We ran dielectric-dependent PBE0 on a film of amorphous GaO1.29N0.14 on MoTe2 monolayer (remark: a learned potential made the glass; this method failed its lab check) and found that its calculated gate dielectric bandgap is 4.289 eV.

When a film of amorphous Al0.8Ge0.2O1.6 on Ge is calculated with dielectric-dependent PBE0 (remark: a learned potential made the glass; this method failed its lab check), the calculated gate dielectric bandgap is 6.796 eV.

When amorphous Al0.8Hf0.2O1.6 on 4H-SiC is calculated with dielectric-dependent PBE0 (remark: a learned potential made the glass), the calculated gate dielectric bandgap is 7.077 eV.

When a film of amorphous Ta0.7Ga0.3O2.2 on GaN is calculated with dielectric-dependent PBE0 (remark: a learned potential made the glass), the calculated gate dielectric bandgap is 6.054 eV.

When amorphous Nb0.8Ta0.2O2.5 on 4H-SiC is calculated with dielectric-dependent PBE0 (remark: a learned potential made the glass), the calculated gate dielectric bandgap is 5.128 eV.

When a film of amorphous Si0.8B0.2O0.76N0.76 on GaN is calculated with dielectric-dependent PBE0 (remark: a learned potential made the glass), the calculated gate dielectric bandgap is 6.696 eV.

We ran dielectric-dependent PBE0 on a film of amorphous Si0.8Zr0.2O2 on WS2 monolayer (remark: a learned potential made the glass; this method failed its lab check) and found that its calculated gate dielectric bandgap is 8.981 eV.

We ran dielectric-dependent PBE0 on a film of amorphous Nb0.8Si0.2O2.4 on Si (remark: a learned potential made the glass; this method failed its lab check) and found that its calculated gate dielectric bandgap is 5.695 eV.

We ran dielectric-dependent PBE0 on a film of amorphous Y0.7Nb0.3O1.8 on In2AsP (remark: a learned potential made the glass; this method failed its lab check) and found that its calculated gate dielectric bandgap is 5.417 eV.

We ran dielectric-dependent PBE0 on a film of amorphous SiO2 on WSe2 monolayer (remark: a learned potential made the glass; this method failed its lab check) and found that its calculated gate dielectric bandgap is 9.830 eV.

When a film of amorphous Nb0.8Ti0.2O2.4 on Si is calculated with dielectric-dependent PBE0 (remark: a learned potential made the glass; this method failed its lab check), the calculated gate dielectric bandgap is 5.295 eV.

When a film of amorphous Nb0.9Mg0.1O2.01N0.22 on GaN is calculated with dielectric-dependent PBE0 (remark: a learned potential made the glass), the calculated gate dielectric bandgap is 4.380 eV.